First-principles data

## In3Al5PAs7 [R3m]
PBEsol results
formation energy from the elements: -0.33 eV per atom

## IrCo5 [P4/mmm]
PBEsol results
net spin moment: 1.28 Bohr magnetons per atom

## AsO2 [Pmna], under 3 GPa
r²SCAN+D4 results
average DOS within approximately ±0.4 eV of the Fermi level: 0.019 states/eV per atom

## ordered PtNiGe0.5Si0.5 [P4mm]
r2SCAN results
average DOS within approximately ±0.2 eV of the Fermi level: 0.122 states/eV per atom
isotropic shear modulus μ (Hill approximation): 63.22 GPa
Young's modulus (Voigt–Reuss–Hill average): 172.7 GPa
second-order elastic constant C11: 275.4 GPa
second-order elastic constant C12: 179.9 GPa
second-order elastic constant C13: 165.8 GPa

## ordered Y2In0.5Ga0.5N [P-6m2]
r2SCAN results
second-order elastic constant C33: 164.1 GPa
second-order elastic constant C44: 59.15 GPa
Poisson's ratio from the Hill-averaged bulk and shear moduli: 0.253
longitudinal wave velocity of the polycrystalline aggregate: 5.383 km s⁻¹
polycrystalline shear wave velocity: 3.096 km s⁻¹
θ_D from elastic constants: 373.9 K

## ZnCu2GeS2Te2 [C2]
PBEsol results
remark: without LO-TO splitting
highest-frequency Γ mode without LO–TO splitting: 328 cm-1

## AgTiB [P-3m1]
r2SCAN results
calculated band gap E_g: 0.00 eV

## Cd3Be2Se5 [Imm2]
SG4 results
formation energy from the elements: -0.56 eV per atom

## ordered Cs0.5K0.5Te0.5Se0.5 [P3m1]
mTASK results
remark: doubtful
hole eff. mass (directional harmonic avg.): 2.960 m_0

## InScCu2S4 [P222_1]
PBEsol results
remark: doubtful
hole eff. mass (directional harmonic avg.): 1.521 m_0

## Ga2CuTlTe4 [I-42m]
r2SCAN results
calculated density: 5.808 g/cm^3
average distance from each atom to its closest neighbor: 2.690 angstrom
unit-cell parameter a: 6.393 angstrom
length of lattice vector c: 12.84 angstrom
average distance from the Tl site to its 4 nearest neighbors: 3.129 angstrom

## Mg3Cd2ZnSe6 [P-4m2]
BEEF-vdW results
electron effective mass m*: 0.15 m_0